crystal, symmetry, case, method, remark, result
HgGa4P4Te, "R3m, No. 160", "ε_biax = -3.6% in the (0001) plane, all other strains zero", r²SCAN+rVV10, -, "near-Fermi-level density of states (DOS, window half-width ≈ 0.2 eV) 0.115 states/eV per atom; strain-induced change in total energy 34.91 meV/atom; average in-plane stress (σxx + σyy)/2 (tensile > 0) -7.419 GPa"
ScZrRuCo, "F-43m, No. 216", -, DFT-LDA, -, single-crystal elastic constant C44 62.11 GPa; Poisson's ratio (Hill) 0.328; polycrystalline P-wave velocity 5.781 km/s; polycrystalline transverse sound velocity 2.927 km/s; Debye temperature from elastic constants 393.4 K
TiIrCoAl, "F-43m, No. 216", at p = 4 GPa, HSE06 hybrid DFT, -, calculated Eg 0.00 eV
GaSF, "R3m, No. 160", at p = 8 GPa, CHGNet 0.3.0+D3(BJ) (machine-learned potential), -, volume 16.8 Å³ per atom
Rb2KTeH, P4/mmm, -, GGA-PBEsol, -, volume 32.4 Å³ per atom
Sr2AgIn3, Cm, -, OFR2, -, "near-Fermi-level density of states (DOS, window half-width ≈ 0.2 eV) 0.500 states/eV per atom"
MgMnNi4Au2N2, "I4/mmm, No. 139", -, GGA-PBEsol, not the ground state, "near-Fermi-level density of states (DOS, window half-width ≈ 0.2 eV) 0.561 states/eV per atom; degree of spin polarisation around EF -6.05 %; largest on-site spin moment 2.780 Bohr magnetons"
Ti3WPd2, "Cmmm, No. 65", at p = 4.5 GPa, PET-MAD-S 1.6 (machine-learned potential), -, lowest q = 0 optical phonon frequency ν_opt (minus sign if imaginary) 106.0 1/cm